{"formula": "N2(ads) on clean Ir(111)", "case": "intact molecule, surface coverage 0.98 nm^-2", "xc": "vdW-DF2", "shortest bond from adsorbate N to surface Ir [Å]": 1.99}